Calculated properties

formula & symmetry & theory & result \\
\hline
Zn6Sb3AsO12 & #7 & DFT (PBEsol) & average nearest-neighbor distance around As (CN = 3) 1.796 angstrom; average nearest-neighbor distance around Sb (CN = 3) 1.969 angstrom \\
Si4As3NO2 & P1 & hybrid DFT (HSE06) & average nearest-neighbor distance around As (CN = 3) 2.338 angstrom \\
B3AlNAs2P & #38 & DFT (r2SCAN) & average nearest-neighbor distance around As (CN = 3) 2.045 angstrom \\
Ni2BiSbAs2 & P21 & DFT (r2SCAN) & average nearest-neighbor distance around As (CN = 3) 2.423 angstrom \\